DFT results

With r²SCAN, we obtain for an aluminum substitutional on silicon (site 2 of 3) in Ge<sub>12</sub>Si<sub>3</sub>Sn (space group P3m1, no. 156) (1 in every 9 substituted) a theoretical gap between filled and empty levels of 0.000 eV. With mBEEF, we obtain for neutral interstitial boron in B<sub>2</sub>GaP<sub>2</sub>Sb (space group P3m1, no. 156) (24-atom host supercell) (remark: doubtful: the moment doesn't fit the electron count, so bands are partly filled on this k-mesh) a theoretical gap between filled and empty levels of 0.000 eV. Calculations on a tantalum substitutional on zirconium (next to 6 Se) in S<sub>2</sub>Se<sub>4</sub>TiZr<sub>2</sub> (space group P3m1, no. 156) (1 in every 8 substituted) with GFN1-xTB (tight binding) (remark: doubtful: it relaxed to a cell whose proportions differ from the given one's by over 8%) yield a theoretical gap between filled and empty levels of 0.000 eV. With AM05, we obtain for a chlorine substitutional on sulfur in Hg<sub>3</sub>STe<sub>2</sub> (space group I-4m2, no. 119) (1 in every 5 substituted) a theoretical gap between filled and empty levels of 0.000 eV. Calculations on a neutral tellurium-on-mercury antisite (site 2 of 5) in CdHg<sub>5</sub>STe<sub>5</sub> (space group Cm, no. 8) (36-atom host supercell) with DFT-LDA yield a theoretical gap between filled and empty levels of 0.033 eV. With N12, we obtain for a chlorine substitutional on sulfur (site 1 of 2) in In<sub>8</sub>S<sub>2</sub>Se<sub>5</sub>Te (space group P3m1, no. 156) (1 in every 6 substituted) a theoretical gap between filled and empty levels of 0.000 eV. Calculations on a neutral selenium monovacancy (site 3 of 4) in Pt<sub>3</sub>Se<sub>8</sub>Sn (space group C2/m, no. 12) (24-atom host supercell) with vdW-DF-cx yield a theoretical gap between filled and empty levels of 0.000 eV. Calculations on a bismuth substitutional on cadmium in wurtz-stannite copper cadmium tin sulfide (1 in every 4 substituted) with HSE yield a theoretical gap between filled and empty levels of 0.000 eV. Calculations on AcAsAuH (space group P3m1, no. 156) with GGA-PBEsol yield a theoretical gap between filled and empty levels of 0.000 eV. Calculations on As<sub>3</sub>Ca<sub>2</sub>Zn<sub>2</sub> (space group P-1, no. 2) with optB88-vdW yield a theoretical gap between filled and empty levels of 0.198 eV. With DD-RSH-CAM, we obtain for a neutral sulfur monovacancy (site 6 of 8) in Hf<sub>2</sub>S<sub>8</sub>TiZr (space group P3m1, no. 156) (36-atom host supercell) a theoretical gap between filled and empty levels of 0.307 eV, a net spin moment of the cell of 2 μB and a largest spin moment on one atom of 0.546 μB. With SCAN+rVV10, we obtain for a neutral antimony-on-indium antisite in Al<sub>2</sub>AsIn<sub>2</sub>Sb<sub>3</sub> (space group P-4m2, no. 115) (32-atom host supercell) a theoretical gap between filled and empty levels of 0.000 eV. Calculations on Al<sub>4</sub>AsIn<sub>3</sub>Sb<sub>6</sub> (space group R3m, no. 160) with r2SCAN+D3(BJ) yield a theoretical gap between filled and empty levels of 0.143 eV. Calculations on a silicon substitutional on zinc in chalcopyrite zinc tin arsenide (1 in every 10 substituted) with DFT-LDA yield a theoretical gap between filled and empty levels of 0.000 eV. With HSE, we obtain for Sb substituting for S in Ga2S2Te (space group I41md) (1 in 12) a theoretical gap between filled and empty levels of 0.000 eV. Calculations on a neutral thallium-on-molybdenum antisite (5-fold site) in Cl<sub>7</sub>Mo<sub>2</sub>O<sub>2</sub>Tl (space group P-1, no. 2) (24-atom host supercell) with HSE yield a theoretical gap between filled and empty levels of 0.632 eV, a net spin moment of the cell of 1 μB and a largest spin moment on one atom of 0.858 μB. With TPSS, we obtain for a neutral Sn vacancy in PdSnS (space group P213) (24-atom cell) a theoretical gap between filled and empty levels of 0.000 eV. Calculations on a bismuth substitutional on silicon in HfPdSi (space group Pnma, no. 62) (1 in every 8 substituted) with GGA-PBEsol yield a theoretical gap between filled and empty levels of 0.000 eV. With r²SCAN, we obtain for an indium substitutional on tin (site 1 of 3) in Ge<sub>13</sub>Sn<sub>3</sub> (space group Cm, no. 8) (1 in every 6 substituted) a theoretical gap between filled and empty levels of 0.000 eV. With B1WC, we obtain for InLa<sub>3</sub>NiS<sub>6</sub>Sb (space group P1, no. 1) (far configuration) a theoretical gap between filled and empty levels of 1.015 eV. With HSE, we obtain for a carbon substitutional on nitrogen (site 2 of 4) in N<sub>7</sub>Sc<sub>6</sub>Y (space group Immm, no. 71) (7.14% C doping) a theoretical gap between filled and empty levels of 0.000 eV. With DD-RSH-CAM, we obtain for a calcium substitutional on lanthanum (8-fold site) in La<sub>2</sub>SiO<sub>5</sub> (lanthanum oxyorthosilicate) (space group P2<sub>1</sub>/c, no. 14) (1 in every 8 substituted) a theoretical gap between filled and empty levels of 4.442 eV, a net spin moment of the cell of 1 μB and a largest spin moment on one atom of 0.903 μB. Calculations on sulphotsumoite (Bi<sub>3</sub>STe<sub>2</sub>) with optPBE-vdW yield a theoretical gap between filled and empty levels of 0.000 eV. With SOGGA11, we obtain for Ga<sub>7</sub>P<sub>2</sub>Sb<sub>5</sub> (space group Cm, no. 8) a theoretical gap between filled and empty levels of 0.000 eV. Calculations on As<sub>2</sub>GaIn (space group R3, no. 146) with HSE yield a theoretical gap between filled and empty levels of 0.133 eV. Calculations on a gallium substitutional on silicon in Mn<sub>2</sub>SiW (space group P4/mmm, no. 123) (1 in every 8 substituted) with HSE yield a theoretical gap between filled and empty levels of 0.000 eV. With CAM-B3LYP, we obtain for neutral interstitial silver in AgF<sub>6</sub>Ru (space group R-3, no. 148) (32-atom host supercell) a theoretical gap between filled and empty levels of 3.252 eV, a net spin moment of the cell of 11 μB and a largest spin moment on one atom of 2.270 μB. With OFR2, we obtain for Ge<sub>9</sub>SiSn<sub>2</sub> (space group P3m1, no. 156) a theoretical gap between filled and empty levels of 0.000 eV. With HSE, we obtain for a neutral germanium monovacancy (next to 4 Si) in Ge<sub>2</sub>Si<sub>5</sub>Sn<sub>3</sub> (space group Imm2, no. 44) (30-atom host supercell) a theoretical gap between filled and empty levels of 0.000 eV. With HSE, we obtain for a germanium substitutional on arsenic in Al<sub>2</sub>AsInP<sub>2</sub> (space group P6<sub>3</sub>mc, no. 186) (1 in every 8 substituted) a theoretical gap between filled and empty levels of 0.000 eV. Calculations on neutral lithium in an interstitial position in Ge<sub>10</sub>SiSn<sub>5</sub> (space group P3m1, no. 156) (48-atom host supercell) with r²SCAN yield a theoretical gap between filled and empty levels of 0.000 eV. Calculations on La<sub>3</sub>NPSb (space group P2<sub>1</sub>/m, no. 11) with HSE yield a theoretical gap between filled and empty levels of 0.000 eV.